Within AM05, a Ge_Al center (9-fold site) in LaIrAl6 (P4/mmm, no. 123) (1 out of 24) (remark: doubtful: it includes the strain energy of another functional's geometry) is found to have a substitution energy of 0.28 eV.
A S_N center (next to 1 Cr, 1 Ti and 4 W) in TiWCr2N2 (P4mm, no. 99) (1 out of 8) was studied in MS0 (remark: doubtful: it includes the strain energy of another functional's geometry), where its substitution energy equals 3.65 eV.
Within HSE06 hybrid DFT, a Ba_Sr center in Sr2PtNiO6 (R-3, no. 148) (1 out of 6) (remark: doubtful: it includes the strain energy of another functional's geometry) is found to have a substitution energy of -0.35 eV.
Gd substituting for In in chalcopyrite CuInSe2 (I-42d) (1 in 8) was studied in r2SCAN meta-GGA, where its substitution energy equals -2.32 eV.